Simulation summary

Compound & Case & Functional & Remark & Result \\
\hline
reaction Ir(C2H4)2(Cp)* → Ir(cyclo[CCHCHCHCH])(C2H4)2* + H* on Ir(211) precovered with 7.7 CO per nm² & periodic surface cell of 1.82 square nanometres & rev-vdW-DF2 & this method missed its lab check on clean surfaces' barriers; the barrier may be far too high, as the top wasn't joined to the reactant; any barrier to entering the layer is left out; no saddle, as the path falls straight to the products & highest energy on the proposed pathway, relative to the vapor-phase reactant -0.54 eV \\
reaction Sc(MeCp)3* → Sc(MeCp)2* + (MeCp)* on Al/Sc-terminated Al3Sc(111) precovered with 6.9 H per nm² & periodic surface cell of 2.03 square nanometres & RPBE//rev-vdW-DF2 & the barrier may be too high, as the path starts above the reactants' lowest state; the surface itself rearranges; the search may have missed a lower arrangement of the layer; any barrier to entering the layer is left out; no saddle was found on the path & highest energy on the proposed pathway, relative to the vapor-phase reactant 0.83 eV \\
the reaction MoH2Cp2* → MoHCp2* + H* on Mo(321) precovered with 10.8 O per nm² & 1.67 nm² cell & r2SCAN+rVV10//rev-vdW-DF2 & the same calculation in rev-vdW-DF2 missed its lab check on clean surfaces' barriers; no saddle, as the path falls straight to the products; the top lies below the separated reactants or products & highest energy on the proposed pathway, relative to the vapor-phase reactant -1.90 eV \\
I-loss step SiI3N(CH3)2* → SiI2N(CH3)2* + I* on the ScSi(010) slab (Sc/Si-terminated, bulk cell edges c < a < b) & - & optB88-vdW//rev-vdW-DF2 & the same calculation in rev-vdW-DF2 missed its lab check; it probably has a faster way to split; no saddle, as the path falls straight to the products; a reactant or product has no intact minimum & highest energy on the proposed pathway, relative to the vapor-phase reactant -1.50 eV \\
SiH3N(CH3)2* → N(CH3)2* + SiH3* on the (111) face of NiSi, Ni/Si-terminated, with 1.9 acac nm⁻² preadsorbed & 1.54 nm² cell, acac: acetylacetonate & r2SCAN+rVV10//rev-vdW-DF2 & the same calculation in rev-vdW-DF2 missed its lab check on clean surfaces' barriers; no saddle, and the path may rise further & highest energy on the proposed pathway, relative to the vapor-phase reactant 0.05 eV \\
surface reaction HCl(ads) → Cl(ads) + H(ads) on Rh(100) & - & rev-vdW-DF2 & this method missed its lab check; no saddle, as the path falls straight to the products; a reactant or product has no intact minimum & highest energy on the proposed pathway, relative to the vapor-phase reactant -0.28 eV \\
reaction Ru(cymene)(chd)* → Ru(chd)* + cymene* on Ru(10-15) precovered with 11.8 H per nm² & 1.69 nm² cell, chd: 1,3-cyclohexadiene, cymene: p-cymene & rev-vdW-DF2 & this method missed its lab check on clean surfaces' barriers; the barrier may be far too high, as the path may not begin at the reactant's lowest pose; the barrier may be far too high, as the top wasn't joined to the reactant; no saddle, as the path falls straight to the products & highest energy on the proposed pathway, relative to the vapor-phase reactant -3.06 eV \\
elementary step NbI5* → NbI4* + I* on the Si-terminated (10-12) surface of NbSi2 at a preadsorbed Si coverage of 13.7 nm⁻² & periodic surface cell of 1.53 square nanometres & r2SCAN+rVV10//rev-vdW-DF2 & the same calculation in rev-vdW-DF2 missed its lab check on clean surfaces' barriers; the layer has a lower arrangement that the search missed; the barrier may be too high, as the path starts above the reactants' lowest state; no saddle was found on the path & highest energy on the proposed pathway, relative to the vapor-phase reactant -2.44 eV; change in peak energy of the proposed reaction pathway from the clean surface, both referenced to the gas phase 1.13 eV \\
bond scission of adsorbed O3 that gives O2* and O* on nickel (111) & - & RPBE//rev-vdW-DF2 & it probably has a faster way to split; no saddle, as the path falls straight to the products; further bonds break past the saddle & highest energy on the proposed pathway, relative to the vapor-phase reactant -1.99 eV \\
the reaction Al(C2H5)3* → Al(C2H5)2* + C2H5* on Al-terminated Al3Ti(110) precovered with 17.9 Ti per nm² & 1.4 nm² cell & RPBE//rev-vdW-DF2 & the program warned about an electronic state; no saddle, and the path may rise further & highest energy on the proposed pathway, relative to the vapor-phase reactant -1.78 eV \\
scission of surface-bound I2 to 2 surface-bound I atoms on the Co/Si termination of CoSi2(110) & - & optB88-vdW//rev-vdW-DF2 & the same calculation in rev-vdW-DF2 missed its lab check; no saddle, as the path falls straight to the products; a reactant or product has no intact minimum & highest energy on the proposed pathway, relative to the vapor-phase reactant -1.24 eV \\
reaction Ru(CO)4* → Ru(CO)3* + CO* on Ru/Si-terminated CsCl-type RuSi(110) precovered with 6.2 CH3 per nm² & periodic surface cell of 0.97 square nanometres & optB88-vdW//rev-vdW-DF2 & the same calculation in rev-vdW-DF2 missed its lab check on clean surfaces' barriers; the surface itself rearranges; the layer rearranges into a higher form than its reference, and a lower one may exist; no saddle, as the path falls straight to the products; the top lies below the separated reactants or products & highest energy on the proposed pathway, relative to the vapor-phase reactant -2.67 eV \\